Computed values

Q: What does ωB97M-V/SMD//B3LYP-D4 give for the aqueous cleavage of the Si-N bond of Si(NH2)3-N(CH3)SiH3 (a cluster model of SiCN) by water (3 further explicit waters, in pure water, associative path) (remark: this method missed its lab check; ωB97M-V's Si-N barriers are far below those from measured etch rates)?
A: The solvation contribution to the Gibbs free energy of activation (implicit solvent, 25 °C) is -18.4 kJ/mol, the zero-point component ΔE_ZPE of the Gibbs activation energy at 25 °C is 9.7 kJ/mol, the thermal enthalpy term in the activation free energy at 25 °C is -3.0 kJ/mol and the -TΔS term in the Gibbs free energy barrier at 25 °C is 49.5 kJ/mol.